Calculations on a 2D form of Pt3Se4Te2 with DFT (r2SCAN) (remark: doubtful) yield an EA of 3.98 eV.
Calculations on RuRh8 (I4/mmm, tetragonal) with DFT (r2SCAN) yield an electronic DOS in a window of about ±0.4 eV centered on the Fermi energy of 1.138 states/eV per atom.
With GLLB-SC, we obtain for Ga3PAsSb (Cmc21, orthorhombic) an electron effective mass m* of 0.07 m_e.
With HSE03, we obtain for Co substituting for Rh in CrRh (P4/mmm) (1 in 16) an electronic DOS in a window of about ±0.4 eV centered on the Fermi energy of 0.593 states/eV per atom.
Calculations on a lead-for-tin substitution (next to 3 S and 3 Se) in NbSn4S8Se2 (P-3m1, trigonal) (1 in 16) with r2SCAN+rVV10 yield a substitution energy of 1.30 eV.
With DFT (r2SCAN), we obtain for Ge substituting for Ga in Hf5GaSb3 (P63/mcm) (1 in 4) an electronic DOS in a window of about ±0.4 eV centered on the Fermi energy of 0.384 states/eV per atom.
Calculations on a calcium-for-strontium substitution in Sr2CoMoO6 (I4/m, tetragonal) (1 in 6) with PBEsol+DMFT (remark: not the ground state) yield a maximum long-time d-shell magnetic moment in the paramagnetic phase of 2.805 μ_B and a maximum instantaneous local moment of a d shell of 2.851 μ_B.
Calculations on InCrO2 (R-3m) with hybrid DFT (HSE06) yield a magnetic moment per atom of 0.75 μ_B/atom.
Calculations on a silicon-for-carbon substitution (site 2 of 4) in W2Mo5C7 (P-6m2, hexagonal) (14.3% Si) with DFT (r2SCAN) yield a lattice parameter a of 2.925 Å, a unit cell dimension c of 20.71 Å, an average bond length at the dopant site (6 nearest neighbors) of 2.542 Å and a change in cell volume per atom of 5.797 %.
Calculations on the (100) face of FrNa2SbS4 (I-42m, tetragonal) (11.0 Å film) with HISS yield a computed minimum direct band gap of 3.861 eV.
Calculations on the (11-20) face of InGa3N2As2 (P3m1, trigonal) (3.6 Å film) with hybrid DFT (HSE06) yield an EA of 3.25 eV.
With r2SCAN+D4+SOC, we obtain for the (100) surface of BaCuSF (P4/nmm) (4.0 Å film) an EA of 2.40 eV.
With r2SCAN+SOC, we obtain for Rh7Ga (Fm-3m) an electronic DOS in a window of about ±0.4 eV centered on the Fermi energy of 0.989 states/eV per atom.
With r2SCAN+rVV10, we obtain for neutral antisite tantalum on the cobalt sublattice (next to 2 Co, 2 Ir, 6 Ru and 2 Ta) in TaRu3IrCo3 (P-4m2, tetragonal) (32-atom cell) an electronic DOS in a window of about ±0.4 eV centered on the Fermi energy of 1.066 states/eV per atom.
With BEEF-vdW, we obtain for a bismuth-for-tellurium substitution (site 1 of 3) in a sheet of V2Te3 (8.33% Bi) (remark: doubtful) an E_vac − E_F of 4.69 eV.
Calculations on a neutral Ge vacancy (5-fold site) in ZrTiGe2O8 (Cm) (36-atom cell) with hybrid DFT (HSE06) yield a computed energy gap between occupied and unoccupied states of 0.587 eV, a M_tot per cell of 4 μ_B and a largest on-site spin moment of 0.823 μ_B.